Simulation summary

r2SCAN run on Ga5AlP4As2 [No. 156], under uniaxial strain of +2% in the [11-20] direction, other dimensions fixed (remark: without LO-TO splitting) finished: top optical phonon = 456 cm-1